First-principles data

Within HLE16, a neutral molybdenum-on-tellurium antisite defect (Mo_Te) in ordered MoS1.5Te0.5 [C2/m] (24-atom simulation cell) (remark: doubtful: the moment doesn't fit the electron count, so bands are partly filled on this k-mesh) is found to have a net μ_spin per cell of 2.125 Bohr magnetons and a maximum local spin moment of 3.368 Bohr magnetons.
MnFe3Zn2Al2 [Fmmm] was studied in r2SCAN, where its compression modulus equals 126 GPa.